DFT results

compound	space group	system	functional	average lateral strain [%]
Co4Nb5W	P4/mmm	uniaxially strained by -0.75% along [001]	r2SCAN	0.212
CaIr2In2	I4/mmm	+3% uniaxial strain along [001]	r2SCAN	-1.385
Mg4RbSb3	P4/mmm	uniaxially strained by +0.5% along [001]	HSE06	-0.059
Ge2RuZr2	P4/mbm	uniaxially strained by +1% along [110]	r2SCAN	-0.262
Ba2SrCu3As3	R32	-0.5% uniaxial strain along [11-20]	r2SCAN	0.112
S7SeSn3Ti	R3m	uniaxially strained by -2% along [0001]	HSE06	0.446
ZnO	P3m1	-2.4% uniaxial strain along [11-20]	r2SCAN	0.866
CrN4V2W	P-6m2	uniaxially strained by +1.5% along [0001]	r2SCAN	-0.299
CrN4RuV2	P3m1	uniaxially strained by -2.4% along [1-100]	r2SCAN	0.571
zinc metasilicate ilmenite	-	uniaxially strained by +2.4% along [0001]	HSE06	-0.299
tetragonal RuTa	-	uniaxially strained by -0.75% along [001]	r2SCAN	0.262
Pd4RhZn5	P4/mmm	uniaxially strained by +2% along [001]	r2SCAN	-0.729
MoSe6V2	P-6m2	uniaxially strained by -1% along [11-20]	r²SCAN+rVV10	0.216
SrPbMo2O8	I-4	+1.6% uniaxial strain along [001]	HSE06	-0.423
As2Na2OSc2	I4/mmm	uniaxially strained by +3.6% along [001]	r2SCAN	-0.280
matlockite-type gadolinium oxychloride	-	uniaxially strained by +1.5% along [001]	PBEsol	-0.414
AgAl5Ti4	P4/mmm	uniaxially strained by +2.4% along [001]	r2SCAN	-0.775
MoNbS8W2	P3m1	uniaxially strained by +1.2% along [1-100]	r²SCAN+rVV10	-0.238
CGaTi2 MAX phase	P63/mmc	uniaxially strained by -1.2% along [0001]	r2SCAN	0.217
6R-tantalum disulfide	R3m	uniaxially strained by -1.6% along [1-100]	r²SCAN+D3(BJ)	0.332
AsC2V4Zn	P-6m2	uniaxially strained by -0.75% along [11-20]	r2SCAN	0.186
Nb12Ta2Ti	I4/m	uniaxially strained by -0.75% along [001]	r2SCAN	0.274
Pt2RuSi5Ti	P3m1	uniaxially strained by +0.75% along [0001]	r2SCAN	-0.261
Al3ReSi2Zr3	P-62m	uniaxially strained by +3% along [0001]	r2SCAN	-0.879